Calculations on tetragonal Zn₂Si (space group I4₁/amd, #141) (lattice parameters set to Zn₂Ge values) with DFT (PBEsol) yield an average nearest-neighbour interatomic distance of 2.724 Å and an average nearest-neighbor distance at the 16-coordinate Si site of 3.054 Å.
With DFT (PBEsol), we obtain for tetragonal Sb₃Se₂ (space group P4̄2₁m, #113) (lattice parameters set to Au₃Se₂ values) an average nearest-neighbour interatomic distance of 2.492 Å and a mean radius of the first coordination shell around the antimony site of 2.791 Å.
Calculations on rhombohedral Al₅BN₆ (space group R3, #146) (+1% (0001) biaxial strain, out-of-plane dimension fixed) with DFT (PBEsol) yield an average nearest-neighbour interatomic distance of 1.771 Å, a distance from aluminum to the closest atom in its first coordination shell of 1.840 Å and a maximum distance from Al to its first-shell neighbors of 1.958 Å.
Calculations on tetragonal Pb₂SnTiO₆ (space group P4mm, #99) (+2% (001) biaxial strain, out-of-plane dimension fixed) with DFT (PBEsol) yield an average nearest-neighbour interatomic distance of 2.061 Å, a distance from titanium to the closest atom in its first coordination shell of 1.742 Å and a maximum distance from Ti to its first-shell neighbors of 2.001 Å.
Calculations on tetragonal ordered Zr₀.₅Hf₀.₅C (space group P4/mmm, #123) (lattice parameters set to ZrTiC₂ values) with DFT (PBE) yield an average nearest-neighbour interatomic distance of 2.266 Å and an average nearest-neighbor distance at the 6-coordinate Hf site of 2.273 Å.
With DFT (PBE), we obtain for tetragonal MnRu₆Al (space group P4/mmm, #123) (lattice parameters set to MnNi₆Al values) an average nearest-neighbour interatomic distance of 2.498 Å and an average nearest-neighbor distance at the 12-coordinate Ru site of 2.523 Å.
Calculations on monoclinic Pt₂Pd₂GeSi₃ (space group Pm, #6) (+1% (001) biaxial strain, out-of-plane dimension fixed) with DFT (PBE) yield an average nearest-neighbour interatomic distance of 2.458 Å, a distance from silicon to the closest atom in its first coordination shell of 2.418 Å and a maximum distance from Si to its first-shell neighbors of 2.950 Å.
With DFT (PBE), we obtain for Pb3Ge7 (space group Cm) (on the lattice of Sn3Ge7) an average nearest-neighbour interatomic distance of 2.545 Å and an average nearest-neighbor distance at the 4-coordinate Pb site of 2.816 Å.
Calculations on rutile (titanium(IV) oxide) (+2% [001] uniaxial strain, lateral dimensions fixed) with DFT (PBE) yield an average nearest-neighbour interatomic distance of 1.980 Å, a distance from titanium to the closest atom in its first coordination shell of 1.980 Å and a maximum distance from Ti to its first-shell neighbors of 2.009 Å.
Calculations on a sheet of Sb with DFT (PBEsol) yield an average nearest-neighbour interatomic distance of 2.820 Å, a z_max − z_min of the atomic positions of 2.791 Å, a unit cell dimension a of 4.347 Å, a length of lattice vector b of 4.686 Å and an average nearest-neighbor distance at the 3-coordinate Sb site of 2.884 Å.
With DFT (PBEsol), we obtain for a free-standing 2D crystal of Hg₃AsSe₄I (+0.5% equibiaxial in-plane strain) an average nearest-neighbour interatomic distance of 2.555 Å, a z_max − z_min of the atomic positions of 3.505 Å, a distance from iodine to the closest atom in its first coordination shell of 3.052 Å and a maximum distance from I to its first-shell neighbors of 3.052 Å.
With r2SCAN+D3(BJ), we obtain for monoclinic ordered W₀.₅Mo₀.₅Te₂ (space group P2₁/m, #11) (-3.6% [010] uniaxial strain, lateral dimensions fixed) an average nearest-neighbour interatomic distance of 2.723 Å, a distance from molybdenum to the closest atom in its first coordination shell of 2.683 Å and a maximum distance from Mo to its first-shell neighbors of 2.850 Å.